Calculated properties

RPBE//rev-vdW-DF2 run on atomic H adsorbed on Ru(0001) precovered with 1.3 cod per nm², 1.59 nm² cell, cod: 1,5-cyclooctadiene (remark: the same calculation in rev-vdW-DF2 missed its lab check on clean surfaces; the clean surface's cell may differ in width) finished: shift in adsorption energy vs. the clean surface (positive if weaker) = 0.01 eV
optB88-vdW//rev-vdW-DF2 run on AlH(CH3)2 at the Al-terminated (100) surface of RuAl precovered by 2.5 acac per nm², 1.61 nm² cell, acac: acetylacetonate (remark: the same calculation in rev-vdW-DF2 missed its lab check on clean surfaces; the clean surface's cell may differ in width) finished: shift in adsorption energy vs. the clean surface (positive if weaker) = 0.37 eV
optB88-vdW//rev-vdW-DF2 run on O2 adsorbed on Ir(111) precovered with 1.2 (Cp) per nm², 1.61 nm² cell (remark: the same calculation in rev-vdW-DF2 missed its lab check on clean surfaces; the clean surface's cell may differ in width) finished: shift in adsorption energy vs. the clean surface (positive if weaker) = -0.05 eV
RPBE//rev-vdW-DF2 run on SiCl4 adsorbed on the Co/Si-terminated (100) surface of CoSi precovered with 0.6 iPr-dad per nm², 1.56 nm² cell, iPr-dad: 1,4-diisopropyl-1,4-diazabutadiene (remark: the same calculation in rev-vdW-DF2 missed its lab check on clean surfaces; the clean surface's cell may differ in width) finished: shift in adsorption energy vs. the clean surface (positive if weaker) = 0.20 eV
rev-vdW-DF2 run on SiH4 adsorbed on Si-terminated MnP-type RhSi(011) (axes b < a < c) precovered with 4.4 PF3 per nm², 1.58 nm² cell (remark: this method missed its lab check on clean surfaces; an adsorbed state may be short-lived; it may split as it lands; it binds differently on the clean surface) finished: shift in adsorption energy vs. the clean surface (positive if weaker) = 0.17 eV
rev-vdW-DF2 run on atomic H adsorbed on Al/Ni-terminated NiAl(110) precovered with 1.2 iPr-amd per nm², 1.64 nm² cell, iPr-amd: N,N'-diisopropylacetamidinate (remark: this method missed its lab check on clean surfaces; the clean surface's cell may differ in width) finished: shift in adsorption energy vs. the clean surface (positive if weaker) = -0.06 eV
optB88-vdW//rev-vdW-DF2 run on adsorbed Si3H8 on Si-terminated NbSi2(10-12) carrying 5.2 pre-adsorbed I per nm², 1.53 nm² cell (remark: the same calculation in rev-vdW-DF2 missed its lab check on clean surfaces; an adsorbed state may be short-lived; it may split as it lands; it binds differently on the clean surface) finished: shift in adsorption energy vs. the clean surface (positive if weaker) = 0.43 eV
optB88-vdW//rev-vdW-DF2 run on MoOCl3 adsorbed on the Mo(110) surface precovered with 10.7 × 10^14 Si atoms/cm², 1.12 nm² cell (remark: the same calculation in rev-vdW-DF2 missed its lab check on clean surfaces; the surface itself rearranges; an adsorbed state may be short-lived; it may split as it lands) finished: shift in adsorption energy vs. the clean surface (positive if weaker) = 2.89 eV
rev-vdW-DF2 run on Ti(N(CH3)2)2Cl2 adsorbed on Al-terminated Al3Ti(110) precovered with 7.1 CH3 per nm², 1.4 nm² cell (remark: this method missed its lab check on clean surfaces; an adsorbed state may be short-lived; the layer has a lower arrangement that the search missed; the layer is metastable; it binds differently on the clean surface) finished: shift in adsorption energy vs. the clean surface (positive if weaker) = 1.71 eV
rev-vdW-DF2 run on Cu(acac)2 adsorbed on Al-terminated θ-CuAl2(001) precovered with 5.5 CH3 per nm², 1.83 nm² cell, acac: acetylacetonate (remark: this method missed its lab check on clean surfaces; a bond is so stretched that an adsorbate may be little more than its pieces; the layer rearranges into a higher form than its reference, and a lower one may exist; an adsorbed state may be short-lived; the surface itself rearranges; it may split as it lands; the clean surface was searched harder than the layer) finished: shift in adsorption energy vs. the clean surface (positive if weaker) = 1.20 eV
optB88-vdW//rev-vdW-DF2 run on SiH2I2 adsorbate on the Si termination of TaSi2(10-12) with an existing CH3O adlayer (7.9 CH3O nm⁻²), 1.53 nm² cell (remark: the same calculation in rev-vdW-DF2 missed its lab check on clean surfaces; the surface itself rearranges; the layer rearranges into a lower form than its reference; an adsorbed state may be short-lived; it may split as it lands; the layer has a lower arrangement that the search missed; the search may have missed a lower arrangement of the layer; may include a further rebuilding of the surface; it binds differently on the clean surface) finished: shift in adsorption energy vs. the clean surface (positive if weaker) = 0.60 eV
rev-vdW-DF2 run on SiH3Cl on Si-terminated CoSi2(111) with 0.7 iPr-DAD nm⁻² preadsorbed, 1.49 nm² cell, iPr-dad: 1,4-diisopropyl-1,4-diazabutadiene (remark: this method missed its lab check on clean surfaces; the clean surface's cell may differ in width) finished: shift in adsorption energy vs. the clean surface (positive if weaker) = -0.10 eV
rev-vdW-DF2 run on Si2H6 adsorbed on Si-terminated C54-TiSi2(111) precovered with 3.9 (Cp) per nm², 1.82 nm² cell (remark: this method missed its lab check on clean surfaces; an adsorbed state may be short-lived; the layer has a lower arrangement that the search missed; the clean surface's cell may differ in width; it binds differently on the clean surface) finished: shift in adsorption energy vs. the clean surface (positive if weaker) = 0.23 eV
rev-vdW-DF2 run on RhH(PF3)4 adsorbed on Rh(111) already carrying 1.9 PF3 adsorbates per square nanometre, 1.57 nm² cell (remark: this method missed its lab check on clean surfaces; it binds differently on the clean surface) finished: shift in adsorption energy vs. the clean surface (positive if weaker) = -0.67 eV
RPBE//rev-vdW-DF2 run on H2 adsorbed on the Ru/Si-terminated (110) facet of RuSi with CsCl-type structure at an H precoverage of 14.4 per nm², 0.97 nm² cell (remark: the same calculation in rev-vdW-DF2 missed its lab check on clean surfaces; it binds differently on the clean surface) finished: shift in adsorption energy vs. the clean surface (positive if weaker) = 0.14 eV
optB88-vdW//rev-vdW-DF2 run on adsorbed SiH3SiH2 on Si-terminated Mo3Si(110) carrying 17.7 pre-adsorbed F per nm², 1.35 nm² cell (remark: the same calculation in rev-vdW-DF2 missed its lab check on clean surfaces; the surface itself rearranges; the layer rearranges into a higher form than its reference, and a lower one may exist; an adsorbed state may be short-lived; an adsorbate has partly split) finished: shift in adsorption energy vs. the clean surface (positive if weaker) = 2.71 eV